an O vacancy near the interface of monoclinic HfO2(001) on amorphous SiO2, 2.0 Å into the amorphous SiO2 from interface 1; r2SCAN (remark: one site in one model; a metastable level in HSE06; the same calculation in HSE06 missed its lab check); transition level above valence band of monoclinic HfO2 (+2/+1): 3.43 eV